DFT results

formula; symmetry; case; experiment; functional; remark; result
Ga2CrAlO6; R3; -; -; PBEsol; -; bulk modulus 229 GPa
NiAs-type TiSe; P63/mmc; Bi substituting for Ti, 1 in 18; -; HSE06; -; substitution energy 5.01 eV
NiCuAl2; Fm-3m; (110) surface, 6.2 Å film; -; r2SCAN+rVV10; doubtful; density of states within about 0.2 eV of the Fermi level 0.417 states/eV per atom
W2Ru5Ir; I4/mmm; neutral point defect v_{Ru} (next to 8 Ru and 4 W), 32 atoms per supercell; -; r2SCAN+SOC; -; density of states within about 0.4 eV of the Fermi level 0.785 states/eV per atom
Fe5Ga; Cmmm; -; -; HSE06; doubtful: it includes the strain energy of another functional's geometry; formation energy -0.09 eV per atom
D019 Fe3Ge; -; (10-11) slab, 15.1 Å thick film; -; r2SCAN; doubtful; surface energy 1.91 J/m²
K3OBr; P4/mbm; (100) slab, 14.5 Å thick film; -; HSE06; -; surface energy 0.27 J/m²
Ca2Au3Zn6; P-62m; -; -; HSE06; doubtful; density of states within about 0.4 eV of the Fermi level 0.316 states/eV per atom
BeZn2Te3; P3m1; (11-20) slab, 6.3 Å thick film; -; r2SCAN; -; surface energy 0.35 J/m²
Y6NiSn2; P-62m; -; -; r2SCAN; -; "lattice constant a 8.508 Å; lattice constant c 3.923 Å"
Sc3GaO; Cmcm; -; -; PBEsol; -; bulk modulus 108 GPa
ScMn6Ge6; P6/mmm; point defect Si_{Ge} (site 3 of 3), 1 out of 18; -; PBEsol; -; substitution energy -0.19 eV
ordered NbSe1.5Te0.5; P-6m2; point defect Cl_{Te}, 1 out of 6; -; r2SCAN+D3(BJ); -; substitution energy -1.70 eV
C16N8H48Br3Cl; P1; -; -; r2SCAN; -; "density 1.516 g/cm³; mean distance to the nearest neighbour 1.138 Å; lattice constant a 5.980 Å; lattice constant b 9.333 Å; lattice constant c 12.51 Å; mean distance from Br to its 3 nearest neighbours 2.390 Å"
beta-GaSe; P6_3/mmc; point defect Ni_{Ga}, 1 out of 16; -; rVV10; -; "net spin moment of the cell 1.062 μB; largest spin moment on one atom 0.684 μB"
Ag4BiSb3O4S4; I4mm; -; -; OFR2; doubtful: it includes the strain energy of another functional's geometry; energy of mixing from AgBiOS and AgSbOS in the P4/nmm structure -6.778 meV/atom
HfSn2GeO8; Cmmm; -; -; WC; -; hole mass (harmonic mean over directions) 1.717 m_e
Fe3PtPd2; Pmmm; (110) slab, 6.5 Å thick film; -; EAM (force field); -; surface energy 1.84 J/m²
ordered InSbS1.5Te1.5; R3m; -; -; HSE06+D3(BJ); -; formation energy -0.40 eV per atom
Mn2CoNi5; P4/mmm; point defect Mo_{Mn} (next to 12 Ni), 1 out of 8; -; r2SCAN; -; "lattice constant a 3.582 Å; lattice constant c 7.069 Å; mean distance from the doped site to its 12 nearest neighbours 2.521 Å; change in volume per atom 0.433 %"
Ca2PdAu; Fm-3m; (110) slab, 10.0 Å thick film; -; r2SCAN; -; "mean distance to the nearest neighbour 2.936 Å; distance between the film's outermost nuclei 7.755 Å; shortest distance between two atoms 2.873 Å"
V2OF4; P-1; neutral F vacancy (3-fold site), 28-atom cell; -; HSE06; -; "mean outward shift of the defect site's first shell of neighbours 0.096 Å; largest shift of a host atom 0.450 Å"
Rb; I4/mmm; (001) slab, 5.3 Å thick film; bulk Rb (phase not stated): band gap 0 eV (a metal, no gap); HSE06; -; calculated band gap 0.00 eV
LaScAl2; P4/mmm; (110) surface, 12.5 Å film; -; r2SCAN+SOC; -; work function 3.28 eV
CrB; Cmcm; (100) slab, 4.3 Å thick film; -; HSE06; -; density of states within about 0.2 eV of the Fermi level 0.465 states/eV per atom
Pd4SiP; I4_1/amd; (110) slab, 4.0 Å thick film; -; PET-MAD-S 1.6 (machine-learned potential); -; surface energy 1.17 J/m²
CuPS; Pnma; (010) slab, 5.3 Å thick film; -; HSE06; -; calculated smallest direct gap 2.114 eV
BaPdSn; P2_13; (001) slab, 14.2 Å thick film; -; HISS; doubtful: it includes the strain energy of another functional's geometry; surface energy 0.79 J/m²
CaAg2AlS4; I-42m; -; -; rMS-RPBEl; -; density of states within about 0.4 eV of the Fermi level 0.250 states/eV per atom
SrMgAg; P4/nmm; (100) slab, 9.1 Å thick film; -; r2SCAN; -; surface energy 0.63 J/m²
NiCN2; Cmcm; point defect O_{N}, 1 out of 16; -; vdW-DF-C09; doubtful; "net spin moment of the cell 0.009 μB; largest spin moment on one atom 1.101 μB"
LaRhGe; C2/m; (001) slab, 15.6 Å thick film; -; r2SCAN; -; surface energy 0.87 J/m²